{"compound": "Ni4CuSn2Sb", "space_group": "I4/mmm", "method": "HSE", "remark": "doubtful: the k-mesh, or the interpolation on it, may be too coarse", "density of states within about 0.2 eV of the Fermi energy [states/eV per atom]": 0.404}
{"compound": "B8 aluminium phosphide", "system": "biaxially strained by -2.25% in the (11-20) plane", "method": "WC", "density of states within about 0.2 eV of the Fermi energy [states/eV per atom]": 0.134}